Calculated properties

Crystal & Space group & System & Method & Remark & Result \\
\hline
gaseous BCl2Br & - & - & PBE0-D3(BJ) & - & B-L bond length (L bound through Cl) 1.735 Å; B-L bond length (L bound through Br) 1.898 Å; q$_{IAO}$ of the central B 0.08 e; Bader partial charge on the B centre 1.94 e \\
Ge(100)-(2×1) with one OH and one H on each dimer (OH all on the same side of the row) and adsorbed AlCl3 & - & coverage 0.78 per nm², intact & ωB97M-V//r²SCAN+rVV10 & not checked against measurements & adsorption energy per half Al$_2$Cl$_6$ molecule consumed, free Al$_2$Cl$_6$ as reference -1.74 eV \\
amorphous Al$_2$O$_3$ with 7.2×10¹⁴ OH/cm² & - & WCl5 adsorbed on a full inhibitor layer of acetylacetone (enol) (bound by Hacac + OH* → C5H7O2* + H2O; 3.6 per nm²), less one molecule per cell,, surface cell area 1.11 nm² & optB88-vdW//r²SCAN+rVV10 & not checked against measurements; one patch of a glass that a learned potential made; the slab has a lower form & molecular ΔE$_{ads}$ (negative for binding) -1.28 eV \\
a-Si$_2$N$_2$O & - & reaction Si-O + H2O → Si-OH + H-O of one molecule with one Si-O bond, a single 1.63 Å bond, picked for its low TS energy, between the attacked Si (bound to 3 O, 1 N) and the leaving O (bound to 2 Si, bond angle 120°) & transition-state theory on r²SCAN+rVV10 & not checked against measurements; a learned potential made the glass; may be several orders of magnitude too high; the attacked bond doesn't fully break; no tunnelling or back reaction & lg k at 25 °C (rate constant k in s⁻¹, reactant molecule already beside the bond) 5.4; log10 of the reaction rate per bond in s⁻¹ at 25 °C, in equilibrium with the gas at 1 bar 5.4 \\
a free-standing (001) film of 6 cation layers cut from polar orthorhombic (Pca21) HfO2 & - & polar axis c, 1×2 cell, with 2 × (OH⁻ added on the positive face and H⁺ added on the negative face), doped with 1 N for O and 1 F for O per 52 Å² cell, dopants in the outermost cation layer at the polarization's positive face & LDA on r²SCAN+rVV10 geometries & the same calculation in r2SCAN+rVV10 missed its lab check; includes a lasting rearrangement of the host & energy of segregation from the center of the slab (negative if exothermic) -1.075 eV per N \\
Ga_Zn substitutional defect at the 180° DW on (21-30) in wz-ZnO & - & IDB* inversion domain boundary, kinks every 2½ unit cells, wall step by motion of these kinks, defect charge +1, 1 defect per 89 Å² of wall & LDA on r²SCAN+rVV10 geometries & not checked against measurements; uncorrected for its images' field, which can attract the wall & ΔE‡ of the domain-wall step through the defect, easier direction 0.547 eV; energy barrier for the DW to step through the point defect, hard direction of motion 0.547 eV; highest overall energy barrier for domain-wall motion past the defect in the easier direction 0.607 eV; highest overall energy barrier for domain-wall motion past the defect in the harder direction 0.616 eV \\
bare cubic TaN(100), distorted & - & F atom (bonded to Ta of the surface) of reacted HF (split into F (on Ta) and H (on Ta)), coverage 0.65 per nm² & RPBE ΔSCF on r²SCAN+rVV10 geometries & not checked against measurements; the thin slab distorts; the surface is metastable, as it has a lower form; the slab is probably too thin, so it may be 0.4 eV off; other products may be lower & chemical shift of the fluorine 1s binding energy relative to fluorine bonded to hydrogen in HF vapour, corrected by adding the work function of the adsorbate-free surface -6.87 eV \\
β-phase Si$_3$N$_4$(0001) with 6.0 NH$_2$ and 6.0 NH per square nanometre and ZrCl$_4$ adsorbed on it & - & adsorbed without dissociation, 0.67/nm² & HSE06-D3//r²SCAN+rVV10 & not checked against measurements & energy of adsorption, negative when adsorption is favorable -1.51 eV \\
one adsorbed Ir atom at a B-type step (triangular microfacet) of Ir(111) with an alternating Ir–Ag step edge & - & - & PBEsol & the same calculation in r2SCAN+rVV10 missed its lab check on barriers; the adatom is metastable, as it's lower once it enters or rearranges the surface; the added element's arrangement is assumed & activation energy for adatom hopping on the upper terrace 0.481 eV; E$_a$ for hopping along the step foot 0.680 eV; hopping barrier for interlayer transport down the step, measured from the upper-edge site 1.699 eV; ΔE$_{ES}$ for the hopping mechanism, E$_{TS}$(descent) − E$_{TS}$(terrace) 0.855 eV; downhill exchange barrier at the step, from the upper edge 0.569 eV; ΔE$_{ES}$ for the exchange mechanism, E$_{TS}$(descent) − E$_{TS}$(terrace) -0.275 eV \\
added carbon atom in amorphous Ta$_2$N & - & in one cell, at the highest saddle of the easiest endless path, with nearby atoms Ta 2.00, Ta 2.03, Ta 2.18, Ta 2.42 Å away, without zero-point energy & RPBE on rescaled r²SCAN geometries & not checked against measurements; an unconverged hop may be higher; for H in metallic glasses such barriers are mostly above the measured ones; a learned potential made the glass & activation energy of permeation (per atom, from diamond) 1.78 eV; activation energy for diffusion Q$_d$ 2.76 eV \\
ZnGaInO$_4$ & P2/m & Si–vacancy defect pair (Si$_\text{Ga}$–V$_\text{O}$), ordered cations, at the O site with nearest neighbours 1 Ga + 3 In (d$_{avg}$ = 2.15 Å), spin moment 0 μB in the +3 charge state and 1 μB in the +2 charge state & r²SCAN & one charge is never the lowest (negative U); the pair isn't bound at some charges; such values missed their lab check & Franck–Condon shift d$_{FC}$ in charge state +3, from the geometry of charge state +2 0.77 eV; Huang–Rhys S of the final charge state +3 after a vertical transition at the geometry of charge state +2 28; effective vibrational quantum ħΩ at charge +3 along the generalized coordinate Q between charge states +3 and +2 21 meV; effective vibrational quantum ħΩ at charge +2 along the generalized coordinate Q between charge states +3 and +2 16 meV; emission linewidth at 0 K for hole capture by the +2 charge state 0.42 eV \\
In-Ga-Zn oxide (amorphous, 10:1:1 metal atomic ratio) & - & In atom (bonded to 6 O; 3.63 Å from the defect) at interstitial H (charge +1; as a hydroxyl; nearest metals In at 2.5 Å, In at 2.6 Å, Zn at 2.8 Å, In at 3.1 Å and Ga at 3.3 Å) & r²SCAN & not checked against measurements; a learned potential made the glass; without the cell's charged background, about 0.2 eV higher per unit of positive charge; with the core hole its sign may differ & In 1s XPS binding energy shift (initial-state approximation) referenced to the mean of all In sites in the defect-free film -0.11 eV; initial-state In 1s core-level binding energy shift relative to the same atom in the defect-free structure 0.07 eV \\
TiSi$_2$ & Fddd & free-standing [010] NW (diameter 0.57 nm), a shortest and c longest, Ti$_5$Si$_{10}$ per period, 15 atoms in total, 300 K, current parallel to the wire & PBEsol on rescaled r²SCAN geometries & not checked against measurements; partly reconstructed from the ideal cut; gapped, so only thermal carriers conduct and the value is very unsure & ballistic conductance 0.0349 G₀; specific ballistic conductance G$_b$/A 0.0107 ×10¹⁵ S/m²; Sharvin conductance per unit area relative to the bulk value 0.0179; σ/σ$_{bulk}$ (same constant τ) 0.0045 \\
180° DW on (010) in o-Hf$_{0.929}$La$_{0.036}$Ta$_{0.036}$O$_2$ (Pca21) & - & opposite tetragonal pattern on the two sides, polar layers in registry, local Pbca structure, one random alloy configuration, 168-site supercell & LDA on r²SCAN+rVV10 geometries & not checked against measurements & γ$_{DW}$ -59 mJ/m² \\
dehydrated surface of amorphous SiO$_2$ bearing strained, exposed Si centers and 1.4 free OH groups per square nanometer & - & reaction SnCl4 → SnCl3* + Cl*, 1.45 nm² supercell, gas pressure 10 Pa & transition-state theory on r²SCAN+rVV10 & this method missed its lab check on sticking probabilities; an unconfirmed saddle; one patch of a glass that a learned potential made; the slab has a lower form; with estimated vibrations & log10 of the frequency factor for reaction of the adsorbed molecule in s⁻¹ at 250 °C 13.1; decadic logarithm of the rate coefficient in s⁻¹ for reaction out of the adsorbed state at 250 °C 6.9 \\
the gas-phase reaction Hf(OiPr)4 + H2O → Hf(OH)(OiPr)3 + iPrOH & - & - & r²SCAN-D4//PBE0-D3(BJ) & not checked against measurements & ΔH(298 K) of reaction 10.6 kJ mol⁻¹ \\
gas-phase dissociation ScMe2(OH)⁻ → ScMe2⁻ + OH & - & - & ωB97M-V//ωB97X-D3(BJ) & not checked against measurements & D(0 K) 5.19 eV \\
clean Mo(110) surface & - & reaction MoO2(acac)2 → MoO2(acac)2* (between the inhibitors; MoO2(acac)2 = bis(acetylacetonato)dioxomolybdenum) at a full inhibitor layer of bis(dimethylamino)dimethylsilane (bound by SiMe2(NMe2)2 → SiC6H17N2* + ½ H2; 2.0 per nm²), surface cell area 1.54 nm² & rev-vdW-DF2//r²SCAN+rVV10 & not checked against measurements; the inhibitors move aside, over an unknown barrier & adsorbed-product state energy with respect to the isolated reactants -1.22 eV \\
a free-standing (100) film of 6 cation layers cut from monoclinic (P21/c) ZrO2 & - & with 1 × (O replaced by NH) on each face per 28 Å² cell & r²SCAN+rVV10 & not checked against measurements & specific surface energy (mean of both faces, relative to the crystal and free NH3 and H2O at 0 K) 2.6 J m⁻²; ΔE vs. bulk m-phase (P21/c) and free NH$_3$ and H$_2$O at 0 K 759.4 meV per cation; reaction energy ΔE per replacement of O with NH on the pristine film, consuming NH$_3$ and releasing H$_2$O (negative if favourable) 1.184 eV \\
interstitial-type O defect near the interface of an orthorhombic HfO$_2$(100) layer on non-crystalline SiO$_2$ & - & 1.3 Å into the amorphous SiO2 from interface 1, bonded to 1 O + 1 Si at charge 0, bonded to 1 Hf + 1 Si at charge -2 & HISS & one site in one model; shallow levels aren't counted & preferred charge state with E$_F$ at the top of the valence band of orthorhombic HfO$_2$ 0.00 e; equilibrium defect charge state for E$_F$ at the orthorhombic HfO$_2$ CBM -2 e \\
activated complex for oxygen diffusion into the (0001) face of ruthenium & - & the most weakly bound atom of an adsorbed layer of 5.2 O atoms/nm² (3 per cell), with the others left on the surface, between its most stable site up to 2.15 Å deep and that 2.15 to 4.3 Å deep & rev-vdW-DF2 & - & ν$_⊥$(O) (lower of two modes perpendicular to the path, fixed host) 702 cm-1; higher of the two O vibrational frequencies perpendicular to the path (host atoms fixed) 734 cm-1 \\
a-In-Ga-O (cation ratio In:Ga = 3:1) & - & O atom (bonded to 2 In and 1 Ga; to 3 In and 1 Ga without the defect; 3.08 Å from the defect) at an O vacancy holding one H (charge -1; as H on metal; the missing O was bonded to 4 In; nearest metals Ga at 1.6 Å, In at 2.2 Å, In at 2.3 Å, In at 2.6 Å and In at 3.7 Å) & HSE06 on r²SCAN geometries & such values missed their lab check; a learned potential made the glass; it may ionize in a larger cell; metals trap two of the electrons, and in HSE06 such forms are almost never as stable as charge +1 & ¹⁷O NMR quadrupolar coupling parameter C_Q 3.74 MHz \\
gas-phase dissociation Ni(CO)3(NCMe) → Ni(CO)3 + MeCN & - & NCMe: acetonitrile & PBE0-D3(BJ)//ωB97X-D3(BJ) & not checked against measurements & BDE(0 K) 0.60 eV \\
ZnO (wurtzite), Na content 16.7% and Al content 16.7% of cation sites & - & σ = 0, Zn$_{32}$Na$_8$Al$_8$O$_{48}$ SQS (one configuration), homogeneous P reversal, wurtzite → h-BN-like → inverted wurtzite & r²SCAN & the same calculation in r2SCAN+rVV10 missed its lab check; real films switch at far lower fields & homogeneous-switching coercive field from the path's steepest slope, forward 17.2 MV/cm; backward intrinsic coercive field (maximum-slope estimate from the switching path) 18.0 MV/cm \\